rev-vdW-DF2 run on HfNbMn2 (space group P4/mmm) finished: volume per atom = 14.8 Å^3/atom
hybrid DFT (HSE06) run on KAgC2 (space group P4/mmm) finished: calculated E_g^dir = 3.637 eV